## LaLuTe6 [Amm2]
PBE+D3(BJ) results
volume: 30 A^3/atom